Calculated properties

rhombohedral LaFBrI (space group R3m); vdW-DF-C09; C13: 12.92 GPa; C33: 30.46 GPa; C44: 7.78 GPa; Hill-averaged Poisson ratio: 0.294